1. Zr$_7$O$_8$N$_4$ in P1, Mg interstitial (Mg$_\text{i}$): r2SCAN binding energy of one added Mg atom -1.94 eV, voltage for one added Mg atom -0.97 V, volume that one added Mg atom takes up 12.5 Å³, change of the cell's net moment with one Mg atom added 0.00 μB
2. Ca16FeSi7O32 in P1: r2SCAN0 (remark: the magnetic order is undecided) largest atomic moment 3.00 μB, magnetisation 0.07 T